DFT results

Formula; Symmetry; Method; Result
Ta6PtAl; Pm-3; r²SCAN; "plasma frequency 3.47 eV; rms Fermi velocity 2.83 ×10⁵ m/s; resistivity times mean free path 13.6 ×10⁻¹⁶ Ω m²"
tetragonal V4MoRu; P4/mmm, No. 123; r²SCAN; "plasma frequency 5.58 eV; rms Fermi velocity 6.03 ×10⁵ m/s; resistivity times mean free path 10.1 ×10⁻¹⁶ Ω m²; lowest plasma frequency 4.53 eV; highest plasma frequency 6.03 eV; resistivity times mean free path along best axis 8.63 ×10⁻¹⁶ Ω m²"